Simulation summary

HSE gives a (112̄0) slab of rhombohedral Bi1 Br6 Cs1 Li2 in R3̄, no. 148 (3.5 Å thick) an electron affinity χ of 5.06 eV.